H (P6$_{3}$/mmc, hexagonal), at 2 gigapascals by PET-MAD-S 1.6+D3(BJ) (machine-learned potential) -> V/N 7.4 A^3/atom
Ga$_{3}$InNP$_{2}$As (Pmm2, orthorhombic), biaxial ε$_{∥}$ = +1.5%, (001) plane by r²SCAN -> energy relative to the unstrained structure 3.708 meV atom⁻¹, half-trace of the in-plane stress tensor (compression negative) 1.996 GPa
Al$_{4}$AuPt$_{5}$Ca$_{2}$ (Cmmm, orthorhombic), +1.5% uniaxial strain parallel to [001] by PBEsol -> a-axis lattice constant 5.534 Å, lattice constant b 9.633 Å, unit-cell parameter c 8.001 Å, mass density 10.59 g/cm3, ⟨d$_{NN}$⟩ 2.651 Å, minimum first-shell coordination distance d$_{min}$ of Au 2.614 Å
AgPdMg$_{4}$ (P4/mmm, tetragonal) by r2SCAN+SOC -> N(E) within ~0.2 eV of E$_{F}$ 0.330 states/eV per atom
Co$_{4}$Ru$_{3}$Ni (C222, orthorhombic) by PBEsol -> polycrystalline longitudinal elastic wave velocity v$_{l}$ 6.642 km/s, shear sound speed (polycrystalline) 3.772 km/s, elastic-constant Debye temperature T$_{D}$ 554.1 K
Mo2SeTe3 (Pm), -3% uniaxial strain along [100] by r2SCAN+D3(BJ) -> calculated energy band gap 0.00 eV
Cd$_{2}$MgS$_{2}$Te (P3m1, trigonal), (0001) plane strained biaxially by +4.5%, remaining dimensions unchanged by PBEsol -> lowest zone-center optical phonon frequency (negative if imaginary) 38.39 cm⁻¹
Ti4PdInC2 (P-6m2) by SCAN -> E$_{form}$ -0.81 eV per atom
CuAg (P4/mmm, tetragonal) by HSE06 -> N(E) within ~0.2 eV of E$_{F}$ 0.219 states/eV per atom, mean magnitude of the group velocity on the Fermi surface 12.61 10⁵ m/s, arithmetic mean of the Voigt and Reuss shear moduli 36.14 GPa, VRH-averaged elastic modulus E 97.08 GPa, elastic stiffness coefficient c$_{11}$ 179.6 GPa, elastic stiffness coefficient c$_{12}$ 53.35 GPa
Mo$_{2}$LaCsO$_{8}$ (P-3m1, trigonal) by PBE0 -> calculated energy band gap 6.42 eV
CV$_{2}$ (P-3m1, trigonal), +5.4% shear, axes [0001] and [1-100] by LDA (remark: without LO-TO splitting) -> maximum zone-center phonon frequency (no LO-TO splitting) 729 cm⁻¹
TaWTiC$_{3}$ (Imm2, orthorhombic) by LDA (remark: doubtful: it includes the strain energy of another functional's geometry) -> E$_{form}$ -0.56 eV per atom
MgZn2Ga2O6 (R3m) by SevenNet-l3i5 (machine-learned potential) -> bulk elastic modulus 149 GPa
PdNiPt$_{8}$ (P4/m, tetragonal), biaxial ε$_{∥}$ = -1.6%, (001) plane by LDA+SOC -> calculated energy band gap 0.00 eV
GaAlP$_{2}$O$_{8}$ (C2, monoclinic) by PET-OMAD-S (machine-learned potential) -> V/N 14.7 A^3/atom
ordered LaAl$_{0.25}$Ga$_{0.75}$ (Cm, monoclinic), biaxial ε$_{∥}$ = -1%, (001) plane by CHGNet 0.3.0 (machine-learned potential) (remark: doubtful: it relaxed to a cell whose proportions differ from the given one's by over 8%) -> V/N 28.2 A^3/atom